DFT results

Cu2GaAlO2(AsO4)2 (P21); r2SCAN+U; ΔH$_f$: -1.73 eV/atom